| compound | space group | case | method | result | observed |
|---|---|---|---|---|---|
| tetragonal Ga2GeSe | I-42d | - | r2SCAN | interband spacing to the next-higher band at the electron band edge 1.01 eV; minimum splitting between the top two valence bands near the VBM 0.00 eV; effective hole mass mh* along the direction of smallest mass 0.49 m_0; mh* along the heaviest direction 0.58 m_0; splitting between the spin-up and spin-down valence band maxima 0.00 eV; energy separation between the highest and second-highest valence bands at the VBM k-point 0.01 eV | - |
| triclinic Pd13Te2 | P-1 | - | r2SCAN | net magnetic moment μ 0.00 μ_B/atom | - |
| TaNiP | Pnma | (210) surface | the study of adsorption in HSE06 (starting from r2SCAN's structures) | HSE06 adsorption energy of COOH -1.53 eV; HSE06 adsorption energy difference (COOH minus HCOO) 1.043 eV; HSE06 adsorption energy of HCOO -2.57 eV | - |
| YBi7Ti16O44 | P1 | - | r2SCANh | net magnetic moment μ 0.00 μ_B/atom | - |
| wurtzite AlN | P63mc | - | evGW0 from r2SCAN | lowest direct quasiparticle bandgap at the evGW₀ level 6.60 eV | band gap = 6.1 eV |
| orthorhombic Co3Ni2O8 | Imm2 | - | r2SCAN | D_calc 5.54 g/cm³; ΔE vs. competing phases 16 meV per atom; crystal binding energy relative to isolated atoms 4.72 eV atom⁻¹ | - |
| cubic Al4CaSr | F-43m | - | r2SCAN | bulk modulus K 56 GPa | - |
| triclinic HfO48Sc7W12 | P1 | - | r2SCAN | maximum local moment m_max 0.05 Bohr magnetons; Js 0.01 T | - |